Calculated properties

Within DFT (LDA), TlVOBr3Cl (P1) is found to have a softest optical mode frequency at q = 0 (negative if unstable) of 37.81 1/cm.